Simulation summary

formula; symmetry; system; experiment; theory; remark; surface energy γ [J/m^2]
In3AsSb2; I-4m2; (100) surface, 4.6 Å film; -; GGA-PBE; -; 0.31
w-BN; P63mc; (11-20) surface, 12.7 Å film; -; GGA-PBEsol; -; 2.56
AlAuGa; P4mm; (110) facet, film 8.6 angstroms in thickness; -; GGA-PBEsol; -; 0.81
Os2P2NCl; Pc; (010) surface, 16.8 Å film; -; PET-OMAD-S (machine-learned potential); -; 0.42
AlAsInSb; P3m1; (112̄0) facet, film 6.5 angstroms in thickness; -; PET-OMAD-S (machine-learned potential); -; 0.53
TaW; Cmmm; (100) facet, film 8.0 angstroms in thickness; -; PET-OMat-S (machine-learned potential); -; 3.28
stishovite (O₂Si); P4₂/mnm; (100) facet, film 4.2 angstroms in thickness; O2Si (phase not stated): mean surface energy = 0.287 J/m² (surface free energy in vacuo); BKS (force field); -; 2.90
CdZnSe2; R3m; (11-20) surface, 4.2 Å film; -; GGA-PBE; -; 0.20
orthorhombic GeNi; -; (100) facet, film 5.3 angstroms in thickness; -; WC; doubtful: it includes the strain energy of another functional's geometry; 1.93
C₂HfTa; P4/mmm; (110) facet, film 4.5 angstroms in thickness; -; PET-OMat-S (machine-learned potential); -; 1.60
rutile O₂V; -; (100) facet, film 6.9 angstroms in thickness; -; GGA-PBE; -; 0.53
HfO₄Si; P4̄2₁m; (100) facet, film 6.7 angstroms in thickness; -; revTPSS; doubtful: it includes the strain energy of another functional's geometry; 0.80
PbPd₂Y₂; P4/mbm; (100) facet, film 7.7 angstroms in thickness; -; GGA-PBEsol; -; 1.32
WC-type NNb; -; (112̄0) facet, film 8.8 angstroms in thickness; -; GGA-PBE; doubtful: it includes the strain energy of another functional's geometry; 2.90
CsCdBr3; P63/mmc; (10-10) surface, 6.6 Å film; -; r2SCAN meta-GGA; -; 0.10
GePd₄Pt₂Si₂; Amm2; (110) facet, film 6.9 angstroms in thickness; -; r2SCAN meta-GGA; doubtful: it includes the strain energy of another functional's geometry; 1.48